{"compound": "HfO2(-111) (monoclinic, hydroxylated, 2.3 terminal OH nm⁻² + 2.3 bridging OH nm⁻²)", "system": "surface Hf atom (bonded to 6 O, and to Cl of the adsorbate; 1.5 Å below the adsorbate-free surface's top heavy atom; one of 2 alike) beside intact adsorbed Si2Cl6, surface coverage 0.76 nm⁻²", "method": "r²SCAN+rVV10", "remark": "partly dissociated, with a bond stretched by over 18%; at best metastable, as a reacted form is lower", "d_min(Hf–O) [Å]": 2.01, "largest bonded Hf–O distance [Å]": 2.22, "d(Hf–Cl_ads) [Å]": 2.71}